We ran r2SCAN+rVV10 on ZnBe₂Te₃ (space group Cmc2₁) and found that its magnetic moment is 0.0 μB per atom.

When Os₂B₃ (space group P6̄m2) is calculated with DFT-r2SCAN, the V/N is 10 Å3/atom.

When ordered Ba₂Zr₀.₈Ti₀.₂S₄ (space group I4/m) is calculated with vdW-DF3-opt2, the magnetic moment is 0.0 μB per atom.

When KXe34F (space group P-6m2) is calculated with rev-vdW-DF2, the E_form is -0.2 eV per atom.